formula & system & method & remark & infrared intensity (per cell, field normal to the surface) [km/mol] \\
\hline
SiO$_2$(101) (α-cristobalite, 4.9 single silanols/nm²) & band of the Hf-O stretch of O bonded to Hf and Si (mixed with the symmetric Si-Cl stretch of Cl bonded to Si; skeletal bend at Si bonded to three Cl and O; one mode per cell) at the reacting site after the step Hf-O-H* + SiCl4 → Hf-O-SiCl3* + HCl (earlier: HfCl4 binds at O-H and loses Cl as HCl, then H2O replaces the grafted group's Cl with OH, releasing HCl (three times)), 1.6 nm² cell & r2SCAN+rVV10 & not checked against measurements; the product may have lower forms & 0.5 \\